DFT results

We ran r²SCAN with HSE06 band edges on the Ag_In defect in ZnInGaO₄ (indium gallium zinc oxide) [R3m, no. 160] (remark: such peaks were too low in GaN) and found that its emission peak energy for radiative electron capture in charge state +1 is 1.13 eV.